Computed values

formula  space group  functional  elastic constant (C24) [GPa]  elastic constant (C25) [GPa]  elastic constant (C26) [GPa]  elastic constant (C34) [GPa]  elastic constant (C35) [GPa]  elastic constant (C36) [GPa]
CuNi$_9$O$_{10}$  P$\bar{1}$  r2SCAN+U  -0.8  -5.6  0.5  -1.6  -2.1  2.7